When Sc3In3Ga2N8 in P2/m (+1.2% biaxial strain in the (010) plane) is calculated with r²SCAN, the first-shell Sc bond distance (max.) is 2.312 Å and the relative change in the (010) interplanar spacing is -0.673 %.

We ran HSE on ordered Sc0.5Ga0.5N in Cm (+1% uniaxial strain along [010]) and found that its first-shell Sc bond distance (max.) is 2.188 Å and its mean strain normal to the load axis is -0.341 %.

We ran r²SCAN on wolframite-type TaScO4 (+1% uniaxial strain along [100]) and found that its first-shell Sc bond distance (max.) is 2.181 Å and its mean strain normal to the load axis is -0.394 %.

When Sc2SSe2 in Immm (at 2 GPa) is calculated with r²SCAN, the first-shell Sc bond distance (max.) is 2.686 Å and the volume change is -3.428 %.

When thortveitite-type Sc2Ge2O7 in C2/m (+3% biaxial strain in the (100) plane) is calculated with r²SCAN, the first-shell Sc bond distance (max.) is 2.184 Å and the relative change in the (100) interplanar spacing is -3.057 %.

When ScVO4 in P2/c (-2.4% uniaxial strain along [010]) is calculated with r²SCAN, the first-shell Sc bond distance (max.) is 2.323 Å and the mean strain normal to the load axis is 0.505 %.

When Sc4As3S in Cmmm is calculated with r²SCAN, the first-shell Sc bond distance (max.) is 2.710 Å.

We ran r²SCAN on Sc3As2S in Immm (-1% biaxial strain in the (100) plane) and found that its first-shell Sc bond distance (max.) is 2.693 Å and its relative change in the (100) interplanar spacing is 0.602 %.